{"compound": "Pb₄CdTeSe₄", "space_group": "I4/m", "method": "PET-OMAD-S (machine-learned potential)", "enthalpy of formation [eV per atom]": -0.47}
{"compound": "ZnCu3", "space_group": "Fm-3m", "method": "MACE-MPA-0 (machine-learned potential)", "remark": "without LO-TO splitting", "ω_max(Γ) [cm^-1]": 210}
{"compound": "Pb₂HgSSe₂", "space_group": "Imm2", "method": "LDA", "K0 [GPa]": 65}
{"compound": "double perovskite strontium aluminum niobate", "system": "(110) in-plane biaxial strain of +1%", "method": "PBEsol", "remark": "without LO-TO splitting", "ω_max(Γ) [cm^-1]": 823}
{"compound": "Y2PdAg", "space_group": "P4/mmm", "method": "rev-vdW-DF2", "mean density of states in a window of roughly ±0.2 eV centred on EF [states/eV per atom]": 0.788}
{"compound": "CsIrS₂", "space_group": "P6₃/mmc", "method": "PBEsol", "calculated Eg [eV]": 1.12}
{"compound": "Bi2OS2", "space_group": "P4/nmm", "system": "-1.5% biaxial strain in the (110) plane", "method": "rVV10", "V/N [Å^3/atom]": 22.2}
{"compound": "CaAg₃B", "space_group": "P-6m2", "system": "keeping the CaPt₃B lattice", "method": "HSE06", "mean density of states in a window of roughly ±0.2 eV centred on EF [states/eV per atom]": 0.272}
{"compound": "AlBN₂", "space_group": "Pm", "system": "[100] axis strained uniaxially by +1%", "method": "RS-DDH", "calculated minimum direct energy gap [eV]": 5.009}
{"compound": "Nb₃MoRu₂", "space_group": "Cmmm", "method": "WC", "calculated Eg [eV]": 0.00}
{"compound": "IrAg2CuAl4", "space_group": "P3m1", "system": "+1.6% uniaxial strain along [11-20]", "method": "PET-MAD-S 1.6 (machine-learned potential)", "remark": "without LO-TO splitting", "ω_max(Γ) [cm^-1]": 367}
{"compound": "Ra2LaBiO6", "space_group": "C2/m", "method": "LDA", "electron effective mass [m_0]": 0.43}
{"compound": "ordered Sn₀.₆Si₀.₃Ge₀.₁", "space_group": "R3m", "system": "[11-20] axis strained uniaxially by -1%", "method": "MACE-MPA-0 (machine-learned potential)", "lowest optical phonon frequency at Γ (imaginary shown as negative) [cm^-1]": 25.61}
{"compound": "gallium vanadate", "space_group": "I-4", "method": "HSE06", "calculated minimum direct energy gap [eV]": 5.477}
{"compound": "LuZnAsO", "space_group": "P4/nmm", "method": "PET-MAD-S 1.6 (machine-learned potential)", "remark": "without LO-TO splitting", "ω_max(Γ) [cm^-1]": 535}
{"compound": "HfAuAgZn", "space_group": "F-43m", "method": "r2SCAN", "mass density [g/cm³]": 13.16, "mean NN distance [Å]": 2.823, "lattice parameter a [Å]": 6.519, "⟨dNN⟩ (Ag site, 8-fold coordination) [Å]": 2.823}